Calculations on the band of the Co-C stretch of C bonded to Co, O and three Rh (mixed with the symmetric Rh-C stretch of C bonded to Co, O and three Rh; the higher in wavenumber of 2 such; one mode per cell) at the reacting site after the step CoCp(CO)2 → Co(C5H5)(CO)* + CO* on clean (111) surface of rhodium (A_cell = 1.0 nm²) with rev-vdW-DF2 (remark: such values missed their lab check in r2SCAN+rVV10; the product may have lower forms) yield a harmonic frequency of 513 cm⁻¹.